a-La0.47Pb0.25Te0.28Ox was studied in r2SCAN+rVV10 (remark: a learned potential made the glass), where its mass density equals 6.304 g/cm³, its Young modulus equals 46.2 GPa, its average cation coordination number equals 5.26, its mean bond distance equals 2.354 Å and its formation energy per atom equals -2.38 eV/atom.

a-Se0.54S0.27Ge0.19 was studied in r2SCAN+rVV10 (remark: a learned potential made the glass), where its mass density equals 3.654 g/cm³, its Young modulus equals 12.3 GPa, its mean coordination number ⟨r⟩ equals 2.38, its mean bond distance equals 2.307 Å and its formation energy per atom equals -0.103 eV/atom.

Within r²SCAN, amorphous Co0.71B0.23Mo0.06 alloy (remark: a learned potential made the glass) is found to have a mass density of 8.432 g/cm³, a mean coordination number ⟨r⟩ of 12.1, a mean bond distance of 2.409 Å and a formation energy per atom of 0.0368 eV/atom.

amorphous indium-germanium-tellurium (20 at.% In, 30 at.% Ge and 50 at.% Te) was studied in r2SCAN+rVV10 (remark: a learned potential made the glass), where its mass density equals 5.697 g/cm³, its Young modulus equals 29.0 GPa, its mean coordination number ⟨r⟩ equals 3.25, its mean bond distance equals 2.786 Å and its formation energy per atom equals -0.0937 eV/atom.